Simulation summary

We ran rev-vdW-DF2 on B–N bond cleavage in adsorbed BN, leaving B* and N*, on CoSi(100) with mixed Co/Si termination (remark: this method missed its lab check; the saddle has no imaginary mode on a rigid slab) and found that its activation barrier relative to the adsorbed reactant is 1.76 eV.
When the elementary step MoO(NH3)Cl4* → MoOCl4* + NH3* on the Mo/N termination of β-Mo2N(001) is calculated with optB88-vdW//rev-vdW-DF2 (remark: the same calculation in rev-vdW-DF2 missed its lab check; only an estimate, as no saddle converged; further bonds break past the saddle), the activation barrier relative to the adsorbed reactant is 0.46 eV.
We ran r²SCAN+rVV10//rev-vdW-DF2 on the dissociation step *Al(CH3)Br → *AlBr + *CH3 on the (321) facet of Mo (remark: the same calculation in rev-vdW-DF2 missed its lab check; further bonds break past the saddle) and found that its activation barrier relative to the adsorbed reactant is 0.10 eV.
When the reaction CH* → C* + H* on Si-terminated ZrSi2(021) (axes c < a < b) is calculated with RPBE//rev-vdW-DF2, the activation barrier relative to the adsorbed reactant is 1.65 eV.
We ran r²SCAN+rVV10//rev-vdW-DF2 on AlFI2(ads) → AlI2(ads) + F(ads) on Al-terminated γ-TiAl(110) (remark: the same calculation in rev-vdW-DF2 missed its lab check; the slab's lower magnetic state isn't used) and found that its activation barrier relative to the adsorbed reactant is 0.64 eV and its E_TS − E(gas-phase reactant) is -1.92 eV.
When the reaction Al(Me-amd)(CH3)2* → Al(Me-amd)(CH3)* + CH3* on Al-terminated RuAl(100) (Me-amd: N,N'-dimethylacetamidinate) is calculated with RPBE//rev-vdW-DF2, the activation barrier relative to the adsorbed reactant is 0.57 eV and the E_TS − E(gas-phase reactant) is 0.61 eV.
We ran RPBE//rev-vdW-DF2 on the dissociation of SiHN(C(CH3)(NCH3))(CH3)* into Me-amd* and SiH* on Si-terminated NiSi2(111) (Me-amd: N,N'-dimethylacetamidinate) (remark: the barrier may be too low, as DFT didn't follow the whole path) and found that its activation barrier relative to the adsorbed reactant is 0.54 eV.
When Al(CH3CH(CH2)CH3)F* → AlF* + CH3CH(CH2)CH3* on the Al-terminated Al3Ti(110) surface is calculated with rev-vdW-DF2 (remark: this method missed its lab check; the top lies below the separated reactants or products), the activation barrier relative to the adsorbed reactant is 0.48 eV.
When the surface reaction HfNBr(ads) → HfN(ads) + Br(ads) on HfN(100) with mixed Hf/N termination is calculated with optB88-vdW//rev-vdW-DF2 (remark: the same calculation in rev-vdW-DF2 missed its lab check; the program warned about an electronic state), the activation barrier relative to the adsorbed reactant is 0.51 eV.
When SiCl3CH3* ⟶ SiCl2CH3* + Cl* at the Si-terminated (011) facet of RhSi (MnP structure type, lattice constants b < a < c) is calculated with optB88-vdW//rev-vdW-DF2 (remark: the same calculation in rev-vdW-DF2 missed its lab check), the activation barrier relative to the adsorbed reactant is 1.09 eV and the E_TS − E(gas-phase reactant) is 0.50 eV.
When the reaction SiHBr3* → SiHBr2* + Br* on Si-terminated TaSi2(10-12) is calculated with RPBE//rev-vdW-DF2 (remark: a lower path, on which other bonds change too, may exist; the reactant is unbound in this method, so this means little), the activation barrier relative to the adsorbed reactant is 0.43 eV.
When the reaction Rh(C2H4)2(Cp)* → Rh(cyclo[CCHCHCHCH])(C2H4)2* + H* on Rh(111) precovered with 10.2 O per nm² (1.57 nm² cell) is calculated with r²SCAN+rVV10//rev-vdW-DF2 (remark: the same calculation in rev-vdW-DF2 missed its lab check on clean surfaces' barriers; includes a transfer of charge that depends on the cell, and is probably overstated; the slab's lower magnetic state isn't used), the activation barrier relative to the adsorbed reactant is 0.43 eV.
We ran rev-vdW-DF2 on *CH3N(CH2)CH3 → *CH3N(CH2)CH2 + *H on the Al/Rh-terminated RhAl(110) facet (remark: this method missed its lab check) and found that its activation barrier relative to the adsorbed reactant is 0.74 eV.
We ran optB88-vdW//rev-vdW-DF2 on the reaction Ti(NH2)* → Ti* + NH2* on N/Ti-terminated TiN(100) (remark: the same calculation in rev-vdW-DF2 missed its lab check) and found that its activation barrier relative to the adsorbed reactant is 1.53 eV.
When the reaction Al(CH3)(Cp)* → Al(CH3)* + (Cp)* on Al/Ir-terminated IrAl(110) is calculated with RPBE//rev-vdW-DF2, the activation barrier relative to the adsorbed reactant is 0.34 eV.
We ran optB88-vdW//rev-vdW-DF2 on the reaction Al(CH3CH(CH2)CH3)2Cl* → Al(CH3CH(CH2)CH3)Cl* + CH3CH(CH2)CH3* on Al/Sc-terminated Al3Sc(111) (remark: the same calculation in rev-vdW-DF2 missed its lab check) and found that its activation barrier relative to the adsorbed reactant is 0.64 eV and its E_TS − E(gas-phase reactant) is -1.37 eV.